amorphous SiO2 with an amorphous HfO2 overlayer, O vacancy with added 2 H (charge +4; 0.3 Å into the amorphous HfO2 from the interface; nearest its centre are H at 2.2 Å, O at 2.3 Å and O at 2.3 Å) in a stack by PBEsol on HSE06 geometries (remark: atoms' shifts narrowly missed their lab check; one small model of the interface; includes a wider rearrangement of the stack; an unsure alignment; the passivant doesn't stay bonded at the defect) => initial-state O 1s BE shift due to the defect for the atom with the 3rd highest of 3 distinct values 3.0 Å from its center 1.11 eV, change in O 1s binding energy on introducing the defect (initial-state model, single-atom value, 2nd highest among 3 kinds of site 3.0 Å from the defect centre) 1.90 eV, initial-state O 1s core-level shift (CLS) in binding energy due to the defect for a single atom at 3.0 Å from its centre (highest in value of 3 inequivalent sites there) 2.56 eV, average initial-state O 1s BE shift due to the defect for 2 atoms 3.1 Å from its center 1.43 eV, change in initial-state Hf 4f binding energy caused by the defect at one atom 3.2 Å from its centre 1.40 eV, change in initial-state Si 2p binding energy caused by the defect at one atom 3.4 Å from its centre 1.17 eV
orthorhombic Hf0.5Zr0.5O2(100) on amorphous SiO2, O vacancy (charge +2; 0.6 Å into the amorphous SiO2 from the interface; nearest its centre are O at 1.5 Å, O at 2.0 Å and Si at 2.2 Å) in a stack by PBEsol on HSE06 geometries (remark: atoms' shifts narrowly missed their lab check; one small model of the interface; the alloy is an ordered stand-in; includes a wider rearrangement of the stack; atoms move off their sites) => initial-state O 1s core-electron binding energy shift (ΔCEBE) induced by the defect on one atom lying 3.3 Å from its centre, the higher in value of 2 classes at that radius 0.42 eV, change in initial-state O 1s binding energy caused by the defect at one atom 3.4 Å from its centre 1.03 eV, change in initial-state Si 2p binding energy caused by the defect at one atom 3.4 Å from its centre 1.44 eV, change in initial-state O 1s binding energy caused by the defect at one atom 3.5 Å from its centre 0.69 eV, change in initial-state Zr 3d binding energy caused by the defect at one atom 3.5 Å from its centre 0.28 eV
amorphous InGaZnO4 with an amorphous Al2O3 overlayer, N on O's site with added H (charge +5; spin moment 1 μB; 3.7 Å into the amorphous InGaZnO4 from the interface; nearest its centre are O at 0.7 Å, H at 1.0 Å and N at 1.0 Å) in a stack by PBEsol on HSE06 geometries (remark: atoms' shifts narrowly missed their lab check; one small model of the interface; includes a wider rearrangement of the stack; an unsure alignment; atoms move off their sites) => change in initial-state O 1s binding energy caused by the defect at one atom 3.2 Å from its centre 1.94 eV, change in initial-state In 3d binding energy caused by the defect at one atom 3.2 Å from its centre 0.74 eV, change in initial-state Zn 2p binding energy caused by the defect at one atom 3.3 Å from its centre 0.68 eV, initial-state contribution to the defect-induced O 1s binding-energy shift ΔE_B of an individual atom 3.4 Å from the defect center (algebraically lower of 2 distinct shifts at that distance) 0.52 eV, initial-state O 1s core-electron binding energy shift (ΔCEBE) induced by the defect on one atom lying 3.4 Å from its centre, the higher in value of 2 classes at that radius 0.89 eV, change in initial-state Ga 2p binding energy caused by the defect at one atom 3.4 Å from its centre 1.25 eV
amorphous Al2O3 on β-Ga2O3(-201), O vacancy with added 2 F (charge 0; 0.9 Å into the amorphous Al2O3 from the interface; nearest its centre are F at 0.9 Å, F at 1.3 Å and Al at 1.6 Å) in a stack by PBEsol on HSE06 geometries (remark: atoms' shifts narrowly missed their lab check; one small model of the interface; the glass has partly ordered) => initial-state contribution to the defect-induced O 1s binding-energy shift ΔE_B of an individual atom 3.3 Å from the defect center (algebraically lower of 2 distinct shifts at that distance) -0.31 eV, initial-state O 1s core-electron binding energy shift (ΔCEBE) induced by the defect on one atom lying 3.3 Å from its centre, the higher in value of 2 classes at that radius -0.12 eV, change in initial-state Ga 2p binding energy caused by the defect at one atom 3.5 Å from its centre 0.01 eV, change in initial-state O 1s binding energy caused by the defect at one atom 3.7 Å from its centre -0.06 eV, change in initial-state Al 2p binding energy caused by the defect at one atom 4.0 Å from its centre -0.26 eV
a-SiO2/a-InGaZnO4 stack (model 2), Cu on Ga's site with added H (charge 0; spin moment 1 μB; 3.6 Å into the amorphous InGaZnO4 from the interface; nearest its centre are O at 1.1 Å, O at 1.8 Å and Ga at 2.0 Å) in a stack by PBEsol on HSE06 geometries (remark: atoms' shifts narrowly missed their lab check; one small model of the interface; a lower structure may be missing) => change in initial-state O 1s binding energy caused by the defect at one atom 2.7 Å from its centre -0.26 eV, change in initial-state O 1s binding energy caused by the defect at one atom 3.2 Å from its centre -0.34 eV, change in initial-state O 1s binding energy caused by the defect at one atom 3.4 Å from its centre 0.16 eV, change in initial-state O 1s binding energy caused by the defect at one atom 3.6 Å from its centre 0.17 eV, change in initial-state Ga 2p binding energy caused by the defect at one atom 3.6 Å from its centre 0.20 eV, change in initial-state O 1s binding energy caused by the defect at one atom 3.7 Å from its centre 0.23 eV
(001)Si/Si4O5N2 structure, regular Si-Si bond with added O (charge 0; 0.9 Å into the Si from the interface; nearest its centre are O at 0.3 Å, Si at 1.6 Å and Si at 1.6 Å) in a stack by PBEsol on HSE06 geometries (remark: atoms' shifts narrowly missed their lab check; one small model of the interface) => change in initial-state O 1s binding energy caused by the defect at one atom 4.0 Å from its centre 0.06 eV, change in initial-state Si 2p binding energy caused by the defect at one atom 4.1 Å from its centre 0.01 eV, change in initial-state N 1s binding energy caused by the defect at one atom 4.2 Å from its centre 0.02 eV, change in initial-state O 1s binding energy caused by the defect at one atom 4.3 Å from its centre -0.02 eV
amorphous SiO2 on monolayer MoS2, O dangling bond (backed by one Si) (charge -1; 1.5 Å into the amorphous SiO2 from the interface; nearest its centre are O at 0.0 Å, H at 1.4 Å and Si at 1.6 Å) in a stack by PBEsol on HSE06+D3(BJ) geometries (remark: atoms' shifts narrowly missed their lab check; one small model of the interface) => change in initial-state O 1s binding energy caused by the defect at one atom 3.5 Å from its centre -0.99 eV, change in initial-state S 2p binding energy caused by the defect at one atom 3.5 Å from its centre -0.43 eV, change in initial-state Si 2p binding energy caused by the defect at one atom 3.5 Å from its centre -1.08 eV, change in initial-state Si 2p binding energy caused by the defect at one atom 3.7 Å from its centre -1.01 eV, change in initial-state S 2p binding energy caused by the defect at one atom 4.0 Å from its centre -0.36 eV, change in initial-state Si 2p binding energy caused by the defect at one atom 4.1 Å from its centre -0.83 eV
amorphous SiO2 with an amorphous ZrO2 overlayer, O vacancy (charge +2; 3.1 Å into the amorphous SiO2 from the interface; nearest its centre are O at 1.3 Å, O at 2.1 Å and Si at 2.2 Å) in a stack by PBEsol on HSE06 geometries (remark: atoms' shifts narrowly missed their lab check; one small model of the interface) => change in initial-state O 1s binding energy caused by the defect at one atom 1.3 Å from its centre 0.24 eV, change in initial-state O 1s binding energy caused by the defect at one atom 2.1 Å from its centre 1.93 eV, initial-state contribution to the defect-induced Si 2p binding-energy shift ΔE_B of an individual atom 2.2 Å from the defect center (algebraically lower of 2 distinct shifts at that distance) 0.26 eV, initial-state Si 2p core-electron binding energy shift (ΔCEBE) induced by the defect on one atom lying 2.2 Å from its centre, the higher in value of 2 classes at that radius 1.86 eV, change in initial-state O 1s binding energy caused by the defect at one atom 2.5 Å from its centre 1.87 eV, change in initial-state O 1s binding energy caused by the defect at one atom 2.7 Å from its centre 0.32 eV
amorphous ZrO2 between TiN(001) electrodes with 5.2 more O per nm², O vacancy (2.0 Å into the amorphous ZrO2 from the electrode's outer plane; nearest its centre are O at 0.4 Å, Zr at 1.9 Å and Ti at 2.0 Å) in a stack by PBEsol on r2SCAN geometries (remark: atoms' shifts narrowly missed their lab check; one small model of the interface; includes a wider rearrangement of the stack; atoms move off their sites; the defect has rebonded away from its first site) => change in initial-state O 1s binding energy caused by the defect at one atom 0.4 Å from its centre 0.50 eV, change in initial-state Zr 3d binding energy caused by the defect at one atom 1.9 Å from its centre 0.20 eV, change in initial-state Ti 2p binding energy caused by the defect at one atom 2.0 Å from its centre -0.17 eV, change in initial-state Zr 3d binding energy caused by the defect at one atom 2.2 Å from its centre 0.08 eV, change in initial-state O 1s binding energy caused by the defect at one atom 2.6 Å from its centre 0.04 eV, change in initial-state N 1s binding energy caused by the defect at one atom 2.6 Å from its centre 0.06 eV
nitrided SiO2 on the 4H-SiC{0001} faces, interstitial H (charge 0; spin moment 1 μB; 1.1 Å into the amorphous SiO2 from the interface at the Si face (0001) of 4H-SiC; nearest its centre are H at 0.0 Å, C at 1.1 Å and H at 1.8 Å) in a stack by PBEsol on HSE06 geometries (remark: atoms' shifts narrowly missed their lab check; one small model of the interface) => change in initial-state O 1s binding energy caused by the defect at one atom 3.9 Å from its centre -0.07 eV, change in initial-state C 1s binding energy caused by the defect at one atom 3.9 Å from its centre 0.11 eV
amorphous InGaZn4O7 with an amorphous HfO2 overlayer, O vacancy with added N (charge -1; 0.9 Å into the amorphous InGaZn4O7 from the interface; nearest its centre are N at 0.0 Å, Ga at 1.9 Å and Zn at 2.0 Å) in a stack by PBEsol on HSE06 geometries (remark: atoms' shifts narrowly missed their lab check; one small model of the interface) => initial-state O 1s core-electron binding energy shift (ΔCEBE) induced by the defect on one atom lying 3.5 Å from its centre, the higher in value of 2 classes at that radius -0.06 eV
GaN(0001) with an overlayer of Al2O3, N vacancy (charge +3; 1.5 Å into the GaN from the interface at the Ga face (0001) of GaN; nearest its centre are O at 0.2 Å, Ga at 1.8 Å and Ga at 2.0 Å) in a stack by PBEsol on HSE06 geometries (remark: atoms' shifts narrowly missed their lab check; one small model of the interface; the glass has partly ordered; includes a wider rearrangement of the stack; atoms move off their sites) => change in initial-state O 1s binding energy caused by the defect at one atom 0.2 Å from its centre 2.12 eV, change in initial-state Ga 2p binding energy caused by the defect at one atom 1.8 Å from its centre 1.51 eV, change in initial-state Ga 2p binding energy caused by the defect at one atom 2.0 Å from its centre 1.16 eV, change in initial-state Ga 2p binding energy caused by the defect at one atom 2.1 Å from its centre 0.86 eV, change in initial-state Ga 2p binding energy caused by the defect at one atom 2.2 Å from its centre 1.19 eV, change in initial-state O 1s binding energy caused by the defect at one atom 2.3 Å from its centre 0.97 eV
amorphous SiO2 between TiN(001) electrodes with 1.7 more O per nm², O vacancy (2.0 Å into the amorphous SiO2 from the electrode's outer plane; nearest its centre are Si at 1.3 Å, Si at 1.4 Å and Ti at 2.2 Å) in a stack by PBEsol on r2SCAN geometries (remark: atoms' shifts narrowly missed their lab check; one small model of the interface) => change in initial-state O 1s binding energy caused by the defect at one atom 3.1 Å from its centre -0.07 eV, change in initial-state Si 2p binding energy caused by the defect at one atom 3.3 Å from its centre -0.05 eV, change in initial-state O 1s binding energy caused by the defect at one atom 3.4 Å from its centre 0.03 eV
(110)Si/SiO2 structure, Si dangling bond (backed by two O and one Si) with added OH (charge 0; 1.6 Å into the amorphous SiO2 from the interface; nearest its centre are O at 0.5 Å, H at 1.0 Å and Si at 1.3 Å) in a stack by PBEsol on HSE06 geometries (remark: atoms' shifts narrowly missed their lab check; one small model of the interface) => change in initial-state O 1s binding energy caused by the defect at one atom 3.2 Å from its centre -0.09 eV, change in initial-state Si 2p binding energy caused by the defect at one atom 3.3 Å from its centre 0.07 eV, change in initial-state Si 2p binding energy caused by the defect at one atom 3.4 Å from its centre 0.01 eV, change in initial-state O 1s binding energy caused by the defect at one atom 3.4 Å from its centre 0.01 eV, change in initial-state O 1s binding energy caused by the defect at one atom 3.6 Å from its centre -0.09 eV, change in initial-state Si 2p binding energy caused by the defect at one atom 3.6 Å from its centre 0.01 eV
amorphous In3GaZn2O8 with an amorphous Al2O3 overlayer, O vacancy (charge +2; 5.2 Å into the amorphous Al2O3 from the interface; nearest its centre are O at 1.6 Å, Al at 2.0 Å and Al at 2.1 Å) in a stack by PBEsol on HSE06 geometries (remark: atoms' shifts narrowly missed their lab check; one small model of the interface; includes a wider rearrangement of the stack) => change in initial-state O 1s binding energy caused by the defect at one atom 3.3 Å from its centre 0.55 eV, initial-state contribution to the defect-induced Al 2p binding-energy shift ΔE_B of an individual atom 3.4 Å from the defect center (algebraically lower of 2 distinct shifts at that distance) 0.46 eV, initial-state Al 2p core-electron binding energy shift (ΔCEBE) induced by the defect on one atom lying 3.4 Å from its centre, the higher in value of 2 classes at that radius 0.53 eV, change in initial-state O 1s binding energy caused by the defect at one atom 3.8 Å from its centre 0.80 eV
monoclinic HfO2(010) between TiN(001) electrodes, La on Ti's site (1.0 Å outside the electrode's outer plane; nearest its centre are La at 0.0 Å, O at 2.3 Å and N at 2.4 Å) in a stack by PBEsol on r2SCAN geometries (remark: atoms' shifts narrowly missed their lab check; one small model of the interface; the stack has a lower, rebuilt form; includes a wider rearrangement of the stack) => initial-state O 1s core-electron binding energy shift (ΔCEBE) induced by the defect on one atom lying 3.1 Å from its centre, the higher in value of 2 classes at that radius 0.34 eV, change in initial-state N 1s binding energy caused by the defect at one atom 3.2 Å from its centre -0.30 eV, change in initial-state O 1s binding energy caused by the defect at one atom 3.2 Å from its centre 0.11 eV, change in initial-state Hf 4f binding energy caused by the defect at one atom 3.4 Å from its centre 0.17 eV, change in initial-state Ti 2p binding energy caused by the defect at one atom 3.4 Å from its centre -0.03 eV, change in initial-state Hf 4f binding energy caused by the defect at one atom 3.5 Å from its centre 0.08 eV
HfO2/SiO2 on Si(110), interstitial H (charge -1; 3.7 Å into the amorphous HfO2 from the SiO2/HfO2 interface nearest the channel's lower face; nearest its centre are H at 0.0 Å, Hf at 2.0 Å and Hf at 2.1 Å) in a stack by PBEsol on HSE06 geometries (remark: atoms' shifts narrowly missed their lab check; one small model of the interface; includes a wider rearrangement of the stack) => change in initial-state O 1s binding energy caused by the defect at one atom 3.4 Å from its centre 0.05 eV, initial-state contribution to the defect-induced O 1s binding-energy shift ΔE_B of an individual atom 3.7 Å from the defect center (algebraically lower of 2 distinct shifts at that distance) -0.06 eV, initial-state O 1s core-electron binding energy shift (ΔCEBE) induced by the defect on one atom lying 3.7 Å from its centre, the higher in value of 2 classes at that radius 0.00 eV, change in initial-state Hf 4f binding energy caused by the defect at one atom 3.9 Å from its centre 0.03 eV
Al2O3/In0.5Ga0.5As(001) stack (As-terminated substrate), regular As-As bond with added F (charge -1; 0.2 Å into the In0.5Ga0.5As from the interface; nearest its centre are F at 2.2 Å, Ga at 3.1 Å and Al at 3.3 Å) in a stack by PBEsol on HSE06 geometries (remark: atoms' shifts narrowly missed their lab check; one small model of the interface; the alloy is an ordered stand-in; the passivant doesn't stay bonded at the defect) => change in initial-state O 1s binding energy caused by the defect at one atom 4.9 Å from its centre -0.93 eV, change in initial-state O 1s binding energy caused by the defect at one atom 5.0 Å from its centre -0.82 eV, change in initial-state As 3d binding energy caused by the defect at one atom 5.0 Å from its centre 0.74 eV, change in initial-state As 3d binding energy caused by the defect at one atom 5.1 Å from its centre -0.14 eV, change in initial-state O 1s binding energy caused by the defect at one atom 5.3 Å from its centre -1.09 eV, change in initial-state In 3d binding energy caused by the defect at one atom 6.1 Å from its centre -0.12 eV
orthorhombic Hf0.5Zr0.5O2 capacitor with TiN(111) electrodes and an excess of 5.6 oxygen atoms per nm², interstitial F (2.1 Å into the orthorhombic Hf0.5Zr0.5O2 from the electrode's outer plane that the polarization points away from; nearest its centre are F at 0.0 Å, Ti at 2.1 Å and Zr at 2.1 Å) in a stack by PBEsol on r2SCAN geometries (remark: atoms' shifts narrowly missed their lab check; one small model of the interface; the oxide has a head-to-head domain wall) => change in initial-state O 1s binding energy caused by the defect at one atom 2.5 Å from its centre -0.28 eV, change in initial-state O 1s binding energy caused by the defect at one atom 2.6 Å from its centre -0.07 eV, change in initial-state O 1s binding energy caused by the defect at one atom 2.7 Å from its centre -0.13 eV, change in initial-state O 1s binding energy caused by the defect at one atom 3.0 Å from its centre -0.16 eV, change in initial-state O 1s binding energy caused by the defect at one atom 3.2 Å from its centre -0.09 eV, change in initial-state Zr 3d binding energy caused by the defect at one atom 3.3 Å from its centre 0.00 eV
SiO2 on Si3N4, Si dangling bond (backed by two N and one O) with added O (charge -1; 0.1 Å into the amorphous Si3N4 from the interface; nearest its centre are O at 0.8 Å, Si at 0.8 Å and O at 2.0 Å) in a stack by PBEsol on HSE06 geometries (remark: atoms' shifts narrowly missed their lab check; one small model of the interface; a lower structure may be missing) => change in initial-state O 1s binding energy caused by the defect at one atom 3.3 Å from its centre -0.51 eV, change in initial-state N 1s binding energy caused by the defect at one atom 3.4 Å from its centre -0.07 eV, change in initial-state Si 2p binding energy caused by the defect at one atom 3.6 Å from its centre -0.32 eV, change in initial-state Si 2p binding energy caused by the defect at one atom 3.7 Å from its centre -0.10 eV, change in initial-state N 1s binding energy caused by the defect at one atom 4.1 Å from its centre -0.11 eV
Al2O3 on Si(001), O vacancy (charge 0; 2.8 Å into the amorphous Al2O3 from the interface; nearest its centre are Al at 1.6 Å, Al at 1.7 Å and Al at 2.2 Å) in a stack by PBEsol on HSE06 geometries (remark: atoms' shifts narrowly missed their lab check; one small model of the interface) => initial-state contribution to the defect-induced O 1s binding-energy shift ΔE_B of an individual atom 2.9 Å from the defect center (algebraically lower of 2 distinct shifts at that distance) -0.07 eV, initial-state O 1s core-electron binding energy shift (ΔCEBE) induced by the defect on one atom lying 2.9 Å from its centre, the higher in value of 2 classes at that radius 0.03 eV, change in initial-state O 1s binding energy caused by the defect at one atom 3.1 Å from its centre -0.13 eV, change in initial-state Al 2p binding energy caused by the defect at one atom 3.1 Å from its centre 0.12 eV, change in initial-state O 1s binding energy caused by the defect at one atom 3.2 Å from its centre -0.02 eV, initial-state O 1s BE shift due to the defect for the atom with the 3rd highest of 3 distinct values 3.3 Å from its center -0.17 eV
amorphous InGaZnO4 with an amorphous HfO2 overlayer, Ga vacancy with added 2 H (charge +2; spin moment 1 μB; 2.3 Å into the amorphous InGaZnO4 from the interface; nearest its centre are O at 1.7 Å, O at 2.0 Å and H at 2.3 Å) in a stack by PBEsol on HSE06 geometries (remark: atoms' shifts narrowly missed their lab check; one small model of the interface; includes a wider rearrangement of the stack; atoms move off their sites) => change in initial-state O 1s binding energy caused by the defect at one atom 1.7 Å from its centre 3.58 eV, change in initial-state O 1s binding energy caused by the defect at one atom 2.0 Å from its centre 3.73 eV, change in initial-state O 1s binding energy caused by the defect at one atom 2.5 Å from its centre 0.14 eV, change in initial-state In 3d binding energy caused by the defect at one atom 2.7 Å from its centre 0.45 eV, change in initial-state O 1s binding energy caused by the defect at one atom 2.8 Å from its centre 0.35 eV, initial-state O 1s BE shift due to the defect for the atom with the 3rd highest of 3 distinct values 2.9 Å from its center -0.23 eV